{"formula": "surface reaction IrO(acac)(ads) → Ir(acac)(ads) + O(ads) on Ir(100)", "case": "acac: acetylacetonate", "xc": "rev-vdW-DF2", "d_TS(Ir-O), breaking bond [Å]": 2.63, "rigid-slab imaginary frequency at the first-order saddle point, given as a positive number [cm⁻¹]": 153, "net adsorbate charge at the transition state from Bader analysis [e]": -1.16, "change in forward activation energy on including zero-point energy [eV]": -0.03}